compound	space group	theory	shear modulus G [GPa]	Young's modulus [GPa]	lateral contraction ratio ν	crystallographic density Dx [g/cc]	bulk modulus B [GPa]	universal anisotropy index (5G_V/GR + KV/KR − 6)
triclinic YMo16O44	P1, #1	r²SCAN+U	27.2	64.9	0.19	4.06	33.6	0.65
monoclinic MoAs2S	C2/m, #12	r2SCAN	42.1	105	0.25	5.73	67.1	0.53
tetragonal YZnGa2Al	I-4m2, #119	r2SCAN	38.8	101	0.30	5.80	85.6	0.23
tetragonal Ag2AuS2	I4/mmm, #139	r²SCAN+rVV10	13.7	38.3	0.40	7.85	58.8	15
rhombohedral Y8Sn3AsTe4	R-3m, #166	r²SCAN+rVV10	39.1	96.9	0.24	5.90	62.1	0.96
BaMg2P2	I4/mmm	r2SCAN	25.5	65.1	0.28	3.41	47.9	1.9
triclinic NaZn2(HPO4)(PO4)	P-1, #2	r2SCAN	21.6	55.9	0.30	3.20	44.3	0.72
Sr2RuO5	Pnma	r2SCAN	50.4	129	0.28	5.57	99.0	0.11
orthorhombic Sr2InRhO5	Cmc21, #36	r2SCAN	40.3	106	0.32	6.27	82.6	2.4
Ti6CoS2	P-62m	r2SCAN	90.6	228	0.26	5.27	158	0.03
orthorhombic HfVCo	Amm2, #38	r2SCAN	56.3	151	0.34	10.8	160	0.24
orthorhombic Sr2GaGe	Amm2, #38	r2SCAN	29.9	71.2	0.19	4.42	38.1	0.15
monoclinic Sr2Ir2InSn3	Cm, #8	r2SCAN	37.0	93.9	0.27	8.80	64.2	0.77
tetragonal Mg2PdPt9	P4/mmm, #123	r2SCAN	83.6	223	0.33	17.5	221	0.40
tetragonal Mg2HfZr	P4mm, #99	r2SCAN	33.0	83.7	0.27	5.80	60.1	5.4
rhombohedral Ti5C3As2	R-3m, #166	r2SCAN	90.8	236	0.30	5.60	194	1.4